Computed values

WNi4 on top of ZnS (110) by r²SCAN with HSE06 band edges (remark: this method failed its lab check) -> electron barrier height 1.35 eV, hole barrier height 2.01 eV
β-Mo2N (100) on top of hexagonal WC (10-10) by r²SCAN+rVV10 -> W_sep 5.97 J m-2, closest atomic contact across the interface 2.15 angstrom, work function difference (Mo2N minus WC) -1.49 eV
cubic PbSe (110) on orthorhombic MoO3 (100) by r²SCAN+rVV10 with HSE06 band edges -> valence band lineup (PbSe measured from MoO3) 3.08 eV
P63mc CdSe(11-20) on F-43m BeS(110) by r²SCAN+rVV10 with HSE06 band edges -> valence band lineup (CdSe measured from BeS) 0.72 eV, conduction band lineup (CdSe measured from BeS) -1.90 eV
RuB2 on diamond(001) by r²SCAN with HSE06 band edges (remark: this method failed its lab check) -> electron barrier height 4.59 eV, hole barrier height 0.70 eV
amorphous Ba0.9Mg0.1O on GaN by dielectric-dependent PBE0 (remark: a learned potential made the glass) -> computed Eg of the dielectric 3.806 eV
SrGe on top of 6H-SiC (0001) by r²SCAN -> specific interface energy γi 1.89 J m-2
AlAs/In0.5625Ga0.4375P on GaAs(110) by HSE06 + spin-orbit coupling -> conduction band lineup (In0.5625Ga0.4375P measured from AlAs) 0.003 eV, valence band lineup (AlAs measured from In0.5625Ga0.4375P) -0.121 eV, computed Eg(AlAs) 1.969 eV, computed Eg(In0.5625Ga0.4375P) 1.851 eV
Mo(110) on Ti-ended Ti5Si3(0001) (Mn5Si3 structure) by r²SCAN+rVV10 -> W_sep 3.77 J m-2, Wad (capped at 2γ_metal) 3.77 J m-2, Young–Dupré contact angle 83 °, interfacial separation 1.71 angstrom
S in place of Ge or Si at the interface of Ti5Si3(0001) on Si0.5Ge0.5(111), 1.88×10¹⁴ per cm² by r²SCAN (remark: another sort of site lies lower; a lone dopant may differ; an idealized interface; this method failed its lab check) -> electron injection barrier at the contact 0.44 eV, barrier height for hole injection from the contact 0.16 eV
F-43m GaSb(110) on F-43m BN(110) by r²SCAN+rVV10 with HSE06 band edges -> valence band lineup (GaSb measured from BN) 2.28 eV, conduction band lineup (GaSb measured from BN) -2.90 eV
Cmc21 WP2(111) on P3121 Te(10-10) by r²SCAN+rVV10 (remark: this method failed a lab check: work of separation) -> W_sep 1.16 J m-2
cubic PbS (100) on top of tetragonal KN3 (001) by r²SCAN+rVV10 -> W_sep 0.33 J m-2, closest atomic contact across the interface 2.92 angstrom, potential step due to the interface dipole 0.16 eV
Al0.8125Ga0.1875As0.875Sb0.125/Cd0.3125Mg0.6875S0.9375Se0.0625 interface, (110) orientation, at the in-plane lattice constant of Ge by HSE06 + spin-orbit coupling (remark: this method failed a lab check: barrier for electrons) -> conduction band lineup (Cd0.3125Mg0.6875S0.9375Se0.0625 measured from Al0.8125Ga0.1875As0.875Sb0.125) -0.289 eV
cubic La (111) on top of tetragonal TiSb2 (112) by r²SCAN+rVV10 -> W_sep 2.44 J m-2, closest atomic contact across the interface 3.09 angstrom, work function difference (La minus TiSb2) -1.31 eV
amorphous Sc0.7Hf0.3O1.41N0.16 on GaN by dielectric-dependent PBE0 (remark: a learned potential made the glass) -> computed Eg of the dielectric 4.920 eV
cubic Lu2O3 (110) on top of cubic LaAlO3 (110) by r²SCAN+rVV10 -> W_sep 1.85 J m-2, closest atomic contact across the interface 2.12 angstrom, potential step due to the interface dipole -0.83 eV
HfN on top of InGaAs2 (110) by r²SCAN with HSE06 band edges (remark: this method failed a lab check: a barrier's change between two contacts on one III–V crystal; this method failed a lab check: a barrier's change between two nitrides or other such compounds on Si or Ge) -> electron barrier height -0.04 eV, hole barrier height 0.56 eV
TiSi2 (001) (Fddd) on top of rhombohedral KDyS2 (0001) by r²SCAN+rVV10 (remark: this method failed a lab check: work of separation) -> W_sep 0.27 J m-2
Ruddlesden-Popper Ca3Ti2O7 (100) on top of monoclinic La2Si2O7 (011) by r²SCAN+rVV10 -> W_sep 1.23 J m-2, closest atomic contact across the interface 2.28 angstrom, potential step due to the interface dipole 0.61 eV
Zn substituting for Ga at the Ag(110)/GaAs(110) interface, 2.2 x 10^14 cm^-2 by HSE06 (remark: an idealized interface; the same calculation in r2SCAN failed its lab check on Si and Ge) -> n-SBH shift relative to the undoped interface 0.05 eV
monolayer SnO on Ru(0001) by r²SCAN+rVV10 with HSE06 band edges (remark: this method failed a lab check: a barrier's change between two contacts, against spectra) -> electron barrier height 1.696 eV, hole barrier height 2.292 eV
C15 PrMg2 (100) on top of orthorhombic Zn2SnO4 (001) [spinel (100)] by r²SCAN+rVV10 (remark: this method failed a lab check: work of separation) -> W_sep 3.40 J m-2
monoclinic TaAs2 (10-1) on top of cubic ZrB12 (111) by r²SCAN+rVV10 -> W_sep 2.05 J m-2, closest atomic contact across the interface 2.07 angstrom, work function difference (TaAs2 minus ZrB12) -0.17 eV